Calculated properties

Formula  Space group  Case  Method  Specific surface energy [J/m²]
hexagonal barium iridium oxide (Ba₄Ir₂O₉)  P6̄2m, No. 189  (101̄1) surface plane  r2SCAN  0.70